Q: What does DD-PBE0 on HSE06 geometries give for the Nb–Sr complex (Nb_Hf–Sr_Hf) in monoclinic HfO2 [P2_1/c] (charge -2, spin 1/2, about C1 symmetry, nucleus: Nb with 7 O at 1.93 to 2.32 Å, part of the defect and with the most spin) (remark: not checked against measurements)?
A: The ⁹³Nb quadrupole coupling constant e²Qq/h is -107 MHz.